Calculated properties

| crystal | symmetry | method | shear elastic modulus [GPa] | E [GPa] |
|---|---|---|---|---|
| B1 Be2 O6 V1 | C2, no. 5 | r2SCAN | 82 | 205 |